DFT results

* Lu3YSn2C2 in P3m1: PBEsol, at 300 K with vibrations PBEsol volume at 300 K including vibrational effects 20.65 Å3/atom
* HfB (hafnium monoboride) in Cmcm: r2SCAN+rVV10 ρ 12.26 g/cm3, decomposition energy ΔE_d (compound minus competing phases) 23 meV per atom, atomization energy per atom 7.29 eV/atom, total density of states (TDOS) at E_F 0.39 per eV per atom [observed: HfB (cubic, Fm-3m): density 12.8 g/cm³ (theoretical density)]
* LiTiRuGe in F-43m: r²SCAN magnetization M 0.17 μ_B/atom
* LaTe2O5Cl in Amm2: r²SCAN electronic dielectric constant 4.54
* ScTi3CN3 in Pm-3m: r²SCAN electrical resistivity at 300 K 16.2 micro-ohm cm
* Hf2CuSb3 in P-4m2: r²SCAN ρ 10.02 g/cm3, decomposition energy ΔE_d (compound minus competing phases) 50 meV per atom, atomization energy per atom 4.44 eV/atom, total density of states (TDOS) at E_F 0.49 per eV per atom
* RhPb in P63/mmc: isotropic Eliashberg theory in PBEsol T_c (isotropic Migdal–Eliashberg) 0.0 K
* Mg2Cd in Cmcm: PBEsol with the coupling to phonons γ 2.83 mJ/(mol K²)
* Na2HfF6 in P321: HSE06 theoretical band gap E_g 9.59 eV
* CaGaAl in P-6m2: r²SCAN E_form -0.44 eV/atom
* InGa2AlSb4 in Pmn21: HSE06 theoretical direct band gap 0.82 eV
* SrRh2As2 in I4/mmm: isotropic Eliashberg theory in PBEsol T_c (isotropic Migdal–Eliashberg) 2.0 K
* K2PdBr2F2 in Cmmm: r²SCAN ρ 3.76 g/cm3, atomization energy per atom 3.30 eV/atom
* antiperovskite Mg3AsN in Pm-3m: r²SCAN V/N 14.9 Å3/atom
* rutile ZnF2 in P42/mnm: r2SCAN+rVV10 ρ 5.02 g/cm3, decomposition energy ΔE_d (compound minus competing phases) -2557 meV per atom, atomization energy per atom 3.77 eV/atom [observed: density 4.95 g/cm³ (tetragonal), cohesive energy 3.63 eV per atom (heats of formation)]
* AgScTe2 in R-3m: r2SCAN+rVV10 theoretical direct band gap 1.10 eV
* Na5Co2Al3O10 in C2/m: r2SCAN+rVV10 E_form -2.35 eV/atom
* NaMo3S3 in P63/m: r2SCAN+rVV10 ρ 5.13 g/cm3, atomization energy per atom 4.90 eV/atom
* BaAuHTe in R3m, element: Ba: a learned potential, harmonic, on a structure that the potential relaxed and DFT didn't lowest Γ-point optical phonon frequency from a machine-learned potential (negative if imaginary) 61 1/cm, highest zone-centre mode wavenumber from an ML force field neglecting LO/TO splitting 2009 1/cm, minimum phonon frequency over cell-doubling q-points with a machine-learned interatomic potential (negative values denote imaginary frequencies) -16 1/cm, largest imaginary phonon frequency from a machine-learning potential (given as negative, 0 if none) -16 1/cm, upper limit of the phonon spectrum predicted by an ML potential 2037 1/cm
* K2SnO3 in Pnma, gap: HSE06, wavelength: 589, thickness: 500: r²SCAN theoretical E_P at the smallest direct gap 0.64 eV
* CaCdI4 in P2/m: r2SCAN+rVV10 E_form -1.27 eV/atom
* scheelite-type thallium perrhenate: r2SCAN+rVV10 maximum phonon frequency ω_max at the Gamma point (no NAC) 985 1/cm, position of the strongest Raman peak between 700 and 1400 cm⁻¹ 983 1/cm, dS/dΩ of the strongest Raman line within 700–1400 cm⁻¹ 1056.7 10⁻⁹ per cm and steradian, combined scattering efficiency of all Raman peaks from 700 to 1400 cm⁻¹ (longitudinal optical phonons omitted) 1271.7 10⁻⁹ per cm and steradian, integrated intensity of the strongest Raman peak between 700 and 1400 cm⁻¹ relative to the whole spectrum 55 %
* CsAgBrCl in P4/nmm: r2SCAN+rVV10 E_form -1.39 eV/atom
* RbHgGeF6 in C2/m: HSE06 theoretical direct band gap 4.11 eV, theoretical SOC-corrected band gap 4.11 eV, ρ 4.94 g/cm3, decomposition energy ΔE_d (compound minus competing phases) 8 meV per atom